When N on O's site next to N on O's site in hexagonal La2O3 (P-3m1) (charge +3, spin 1/2, on the O site with 4 La at a mean 2.39 Å and the O site with 4 La at a mean 2.39 Å, about Ci symmetry, nucleus: La with 6 O at 2.34 to 2.71 Å and 1 N at 2.98 Å, 2.98 Å from the atom with the most spin, mean of 2 alike) is calculated with PBEsol on HSE06 geometries (remark: the isotropic part lacks core polarization), the ¹³⁹La Fermi contact hyperfine coupling is -1.87 MHz and the axial component T of the ¹³⁹La A-tensor (A∥ = a_iso + 2T) is 0.20 MHz.